DFT results

Crystal  Symmetry  System  Method  Remark  Result
monoclinic Lu2SiGeO7  No. 8  -  r2SCAN meta-GGA  -  m_e* 0.44 m_e
ZrTiTe3  P-1  Se substituting for Te (4-fold site), 1 in 18  r2SCAN meta-GGA  -  density of states within about 0.4 eV of the Fermi energy 0.634 states/eV per atom
La2Rh3CuGa4  P-4m2  -  PET-MAD-S 1.6 (machine-learned potential)  -  Voigt–Reuss–Hill shear modulus 17.68 GPa; E_VRH 50.10 GPa; stiffness matrix element C11 135.2 GPa; stiffness matrix element C12 63.35 GPa; stiffness matrix element C13 94.09 GPa; stiffness matrix element C33 144.5 GPa
tetragonal Ti5Mn4Co(110) surface  No. 123  6.2-Å-thick slab  r²SCAN+rVV10  doubtful  density of states within about 0.2 eV of the Fermi energy 0.962 states/eV per atom; spin polarisation near the Fermi level -31.26 %; largest atomic spin magnetic moment 3.328 μB
tetragonal Sc2CuAg3  No. 99  -  HSEsol  -  calculated E_g 0.00 eV
Bi2Se2Te  -  sheet  N12-SX  doubtful  EA 4.13 eV
β-TcCl3  -  sheet, 3 ML  r2SCAN meta-GGA  -  density of states within about 0.2 eV of the Fermi energy 0.790 states/eV per atom
tetragonal Ta3W4Mo(110) surface  No. 123  4.5-Å-thick slab  r2SCAN meta-GGA  -  E_surf 3.20 J/m^2
tetragonal ScPd5Zn4(110) surface  No. 123  6.7-Å-thick slab  PET-OMAD-S (machine-learned potential)  -  E_surf 1.18 J/m^2
TaFeGe  P-62m  -  GGA-PBEsol  -  volume 13.7 Å³/atom
TaNbO5  Cm  -  MS2  -  volume 17.8 Å³/atom
Sr5Pd2Ag  Fmmm  neutral Ag-on-Pd antisite, 32-atom cell  r²SCAN+SOC  -  density of states within about 0.4 eV of the Fermi energy 0.593 states/eV per atom
tetragonal Mg4NbPd5(110) surface  No. 123  8.3-Å-thick slab  HSEsol  -  density of states within about 0.2 eV of the Fermi energy 0.423 states/eV per atom
rhombohedral SrIn2SnO6(11-20) surface  No. 148  5.5-Å-thick slab  HSE06 hybrid DFT  -  EA 3.74 eV
trigonal Mo3VS6Se2  No. 156  neutral vacancy on the sulfur sublattice (site 3 of 6), 36-atom cell, μ_i = μ_i(pure element)  HSE06+D3(BJ)  doubtful: it includes the strain energy of another functional's geometry  ΔE_f 3.93 eV
rock-salt AgCl  Fm-3m  (001) surface, 10.9 Å film  DFT-LDA  doubtful: it includes the strain energy of another functional's geometry  E_surf 0.36 J/m^2
orthorhombic MgNiO2  No. 47  iron substituting for nickel, on 1 of 8 sublattice sites  HSE06 hybrid DFT  -  substitution energy 0.06 eV
calcite-type TiBO3  -  zirconium substituting for titanium, on 1 of 8 sublattice sites  r2SCAN meta-GGA  -  lattice parameter a 4.704 Å; c-axis length 15.07 Å; ⟨d_NN⟩ (dopant site, 6-fold coordination) 2.101 Å; atomic volume change ΔΩ/Ω_0 3.056 %
tetragonal Y2RuNi  No. 123  -  HSE06 hybrid DFT  -  calculated E_g 0.00 eV
monoclinic Nb5CrCN5  No. 6  titanium substituting for niobium (site 2 of 5), on 1 of 10 sublattice sites  r2SCAN meta-GGA  not the ground state  density of states within about 0.4 eV of the Fermi energy 0.375 states/eV per atom; spin polarisation near the Fermi level 6.46 %; net μ_spin per cell 5.785 μB; largest atomic spin magnetic moment 2.744 μB
Co2AlGe2  -  (0001) film, ≈9-Å-thick layer with the outermost Ge substituted by Sn, indices in the ordered crystal's lattice basis  GGA-PBEsol  -  mean distance to the closest neighbouring atom 2.410 Å; out-of-plane distance between the outermost atoms 8.431 Å; d_NN between a substituted site and the rest of the film 2.577 Å
tetragonal Cu2MnSiSe4  No. 121  neutral interstitial lithium atom, supercell of 32 atoms  GGA-PBEsol  -  net μ_spin per cell 19 μB; largest atomic spin magnetic moment 4.043 μB
trigonal WMoS2Se2  No. 156  antimony substituting for selenium (next to 3 Mo), on 1 of 8 sublattice sites  r²SCAN+D3(BJ)  -  lattice parameter a 3.239 Å; c-axis length 12.78 Å; ⟨d_NN⟩ (dopant site, 3-fold coordination) 2.766 Å; atomic volume change ΔΩ/Ω_0 1.234 %
rhombohedral Y8As3PS3  No. 166  neutral phosphorus interstitial, supercell of 30 atoms  DFT-LDA  -  density of states within about 0.4 eV of the Fermi energy 0.332 states/eV per atom
orthorhombic Sr5Au2Ga  No. 69  mercury substituting for gallium, on 1 of 4 sublattice sites  r²SCAN+SOC  doubtful: it includes the strain energy of another functional's geometry  substitution energy -0.53 eV
hexagonal CsYbS2  No. 194  chlorine substituting for sulfur, on 1 of 16 sublattice sites  HSE06 hybrid DFT  -  density of states within about 0.4 eV of the Fermi energy 0.578 states/eV per atom
Hf2Co2Zn  Immm  (010) surface, 10.3 Å film  PET-OMat-S (machine-learned potential)  -  E_surf 2.01 J/m^2
hexagonal ScS  No. 194  indium substituting for scandium, on 1 of 16 sublattice sites  HSE06 hybrid DFT  -  density of states within about 0.4 eV of the Fermi energy 0.298 states/eV per atom
Pb5Cd2Se2Te5  Cm  Br substituting for Te (site 2 of 5), 1 in 15  MACE-MPA-0 (machine-learned potential)  -  substitution energy -1.01 eV
NiFe  -  (110) film, approx. thickness: 10 Å, orientation: {110} (parent cubic basis)  vdW-DF-cx  -  density of states within about 0.2 eV of the Fermi energy 1.077 states/eV per atom; spin polarisation near the Fermi level -67.87 %; largest atomic spin magnetic moment 3.051 μB
hexagonal HfZrAsP  No. 187  selenium substituting for phosphorus, on 1 of 8 sublattice sites  r²SCAN+SOC  doubtful: it includes the strain energy of another functional's geometry  substitution energy 0.78 eV
trigonal Sn3Ge3Se5Te  No. 156  bismuth substituting for tin (site 2 of 3), on 1 of 9 sublattice sites  vdW-DF3-opt1  -  calculated highest occupied to lowest unoccupied eigenvalue gap 0.000 eV